First-principles data

According to HSE, a (100)-oriented Ga3NAsSb surface in No. 44 (11.2 Å thick layer) (remark: doubtful: it includes the strain energy of another functional's geometry) has a specific surface energy of 0.22 J/m^2.
At the SevenNet-l3i5 (machine-learned potential) level, a (001)-oriented Hf2O surface in No. 58 (7.9 Å thick layer) shows a specific surface energy of 0.74 J/m^2.
At the HSE level, a (010)-oriented KRbS surface in No. 62 (9.9 Å thick layer) shows a specific surface energy of 0.28 J/m^2.
According to r²SCAN, the (11-20) surface of Sr2RhGa in R3m (10.7 Å film) has a specific surface energy of 0.71 J/m^2.
According to HSE, a (010)-oriented In3NAsSb surface in No. 8 (4.1 Å thick layer) (remark: doubtful: it includes the strain energy of another functional's geometry) has a specific surface energy of 0.33 J/m^2.
According to r2SCAN+D3(BJ), a (100)-oriented GaPt2SrGe surface in No. 129 (6.5 Å thick layer) has a specific surface energy of 1.16 J/m^2.
According to r²SCAN, a (010)-oriented PbK2SSe surface in No. 11 (6.5 Å thick layer) has a specific surface energy of 0.25 J/m^2.
According to N12, a (010)-oriented AlAu4Pd surface in No. 38 (4.0 Å thick layer) (remark: doubtful: it includes the strain energy of another functional's geometry) has a specific surface energy of 1.18 J/m^2.